First-principles data

| Compound | Space group | System | Theory | Remark | Result |
|---|---|---|---|---|---|
| TaCoNi | I4mm | (100) surface plane, film thickness 6.2 Å | DFT-PBEsol | - | net magnetization 0.1 μB per atom |
| NbFeGe | Pnma | (001) surface plane, film thickness 10.5 Å | PBEsol+SOC | - | workfunction 4.2 eV |
| FrK2H3 | P-3m1 | (11-20) surface plane, film thickness 8.3 Å | DFT (r2SCAN) | - | valence band maximum below the vacuum level 3.4 eV |
| Tl3TaS3Se | R3m | - | DD-r2SCANH | - | calculated widest DOS gap near the Fermi level E_F 3.396 eV; calculated occupied-unoccupied gap 3.396 eV |
| chalcopyrite AgInS2 | I-42d | Lu substituting for Ag, 25% Lu | B1WC | doubtful | total magnetic moment per cell 0.001 μ_B |
| ScIn2S4 | Imma | neutral missing Sc atom, 28 atoms per supercell, pure elements as reference | DFT-PBEsol | - | defect formation energy 3.5 eV |
| Mo2RuTe4 | P-1 | (010) surface, 13.9 Å film | DFT-PBEsol | - | electron affinity (EA) 4.4 eV |
| potassium perruthenate (KRuO4) | I4_1/a | (001) surface plane, film thickness 12.6 Å | DFT (r2SCAN) | - | surface energy 0.2 J/m² |
| PbVAsO6 | P312 | (11-20) surface plane, film thickness 10.0 Å | hybrid DFT (HSE06) | - | mean nearest-neighbor separation 1.776 Å; film thickness measured between the outermost atomic centers 9.555 Å; minimum interatomic distance 1.610 Å |
| Pd3Cu7 | P-1 | Zn on the Pd site (next to 12 Cu), sublattice concentration 1/9 | DFT (r2SCAN) | - | energy of substitution 0.0 eV |
| Mg2AgPd3Zn2 | Fmmm | - | SG4 | - | mean atomic volume 15 Å³/atom |
| BaSr3Cu2 | C2/m | - | hybrid DFT (HSE06) | doubtful: it includes the strain energy of another functional's geometry | heat of formation 0.0 eV per atom |